Calculated properties

Formula  Case  Functional  Remark  Harmonic wavenumber [cm-1]
α-cristobalite SiO2(101) surface with 4.9 single silanol groups per nm²  band of the O-H stretch of OH bonded to Ta (one mode per cell) at the reacting site after the step Ta-O-H* + HfCl4 → Ta-O-HfCl3* + HCl (earlier: TaCl5 binds at O-H and loses Cl as HCl, then H2O replaces the grafted group's Cl with OH, releasing HCl (four times)), supercell cross-section 1.6 nm²  DFT (PBEsol)  such values missed their lab check in r2SCAN+rVV10; the product may have lower forms  3734